First-principles data

compound  system  theory  remark  result
(2×2)-O_fcc/Ir(111) at θ_O = 0.25  Cl atom (bonded to Al, and to Ir of the surface) of intact adsorbed AlMe2Cl, surface coverage 0.98 nm⁻²  r²SCAN+rVV10  at best metastable, as a reacted form is lower  d(Cl–Al) 2.35 angstrom; Cl–Ir bond length to the surface 2.42 angstrom; perpendicular height above the outermost heavy atom of the adsorbate-free substrate 1.2 angstrom
clean (101̄0) surface of AlN  Cl atom (bonded to Al) of intact adsorbed AlCl3, surface coverage 1.08 nm⁻²  r²SCAN+rVV10  at best metastable, as a reacted form is lower  d(Cl–Al) 2.21 angstrom; perpendicular height above the outermost heavy atom of the adsorbate-free substrate 2.4 angstrom
hydroxylated wurtzite ZnO(0001) (5.6 bridging OH/nm²)  Cl atom (in AlCl2; bonded to Al) of the adsorbed product of the step O-H* + AlCl3 → O-AlCl2* + HCl, surface coverage 0.92 nm⁻²  r²SCAN+rVV10  the slab has an unscreened polarization field; the product may have lower forms  d(Cl–Al) 2.12 angstrom; perpendicular height above the outermost heavy atom of the adsorbate-free substrate 3.4 angstrom
a-SiO₂ with OH coverage of 4.1 nm⁻²  Cl atom (in AlCl2; bonded to Al) of the adsorbed product of the step O-H* + AlCl3 → O-AlCl2* + HCl, surface coverage 0.69 nm⁻²  r²SCAN+rVV10  one small patch, and a learned potential made the glass; the surface is metastable, as it has a lower form; the product may have lower forms  d(Cl–Al) 2.09 angstrom; perpendicular height above the outermost heavy atom of the adsorbate-free substrate 2.2 angstrom
bare Rh(111)  Cl atom (in AlCl2; bonded to Al) of reacted AlCl3 (split into AlCl2 (on Rh) and Cl (on Rh)), coverage 1.01 per nm²  r²SCAN+rVV10  other products may be lower  d(Cl–Al) 2.10 angstrom; perpendicular height above the outermost heavy atom of the adsorbate-free substrate 3.8 angstrom
uncovered (110) face of molybdenum  Cl atom (bonded to Al) of intact adsorbed AlCl3, surface coverage 0.89 nm⁻²  r²SCAN+rVV10  at best metastable, as a reacted form is lower  d(Cl–Al) 2.11 angstrom; perpendicular height above the outermost heavy atom of the adsorbate-free substrate 4.2 angstrom
clean (110) surface of RuAl  Cl atom (bonded to Al and 2 Ru of the surface; one of 2 alike) of reacted InCl3 (split into ClIn (on Ru) and 2 × Cl (on Al and Ru)), surface coverage 1.00 nm⁻²  r²SCAN+rVV10  other products may be lower  Cl–Al bond length to the surface 2.46 angstrom; closest Cl–Ru contact distance to the surface 2.49 angstrom; max. Cl-Ru bond length (adsorbate-substrate) 2.51 angstrom; perpendicular height above the outermost heavy atom of the adsorbate-free substrate 2.0 angstrom
clean NiSi(010) slab (Miller indices referred to the Pnma cell with b shortest)  Cl atom (in AlCl2; bonded to Al) of reacted AlMeCl2 (split into AlCl2 (on Ni and Si) and CH3 (on Si)), surface coverage 0.89 nm⁻²  r²SCAN+rVV10  the thin slab distorts; the surface is metastable, as it has a lower form; other products may be lower  d(Cl–Al) 2.11 angstrom; perpendicular height above the outermost heavy atom of the adsorbate-free substrate 3.5 angstrom
bare (0001) surface of α-Al₂O₃  Cl atom (bonded to Al of the surface) of reacted NbCl5 (split into Cl4Nb (on Al and O) and Cl (on Al)), surface coverage 0.73 nm⁻²  r²SCAN+rVV10  other products may be lower  Cl–Al bond length to the surface 2.14 angstrom; perpendicular height above the outermost heavy atom of the adsorbate-free substrate 2.6 angstrom
Si₀.₅Ge₀.₅(100)-2×1 with 1 ML of H (one on every dimer atom)  Cl atom (bonded to Al; one of 3 alike) of intact adsorbed AlCl3, surface coverage 0.82 nm⁻²  r²SCAN+rVV10  one random arrangement of the alloy  d(Cl–Al) 2.10 angstrom; perpendicular height above the outermost heavy atom of the adsorbate-free substrate 3.0 angstrom